Simulation summary

1. fluorinated monoclinic HfO2(001) with 7.6 × 10¹⁴ bridging F atoms/cm², surface Hf atom (bonded to 5 O and 2 F, and to O of the adsorbate; 1.3 Å below the adsorbate-free surface's top heavy atom) beside intact adsorbed H2O2, coverage = 0.95/nm2: r2SCAN ΔSCF on r2SCAN+rVV10 geometries (remark: its lab check passed, but had no case like this; one of several forms of this termination; the surface is metastable, as it has a lower form; its calibration, in a metal, may not carry over; less sure for a transition metal in a compound) core-level Hf 4f7/2 binding energy (from the vacuum level of the adsorbate-free surface, calibrated to one measured line) 23.09 eV